Calculated properties

crystal, symmetry, system, functional, result
LaLi2Au3, P4/mmm, -, DFT (PBEsol), lattice constant a 3.328 Å; lattice constant c 9.862 Å; density 11.31 g/cm³; mean distance to the nearest neighbour 2.811 Å
AgSe, I4/m, -1.2% axial strain in the [001] direction, DFT (r2SCAN), lattice constant a 8.758 Å; lattice constant c 5.166 Å; density 6.264 g/cm³; mean distance to the nearest neighbour 2.550 Å; shortest distance from Ag to its first shell of neighbours 2.550 Å; longest distance from Ag to its first shell of neighbours 2.641 Å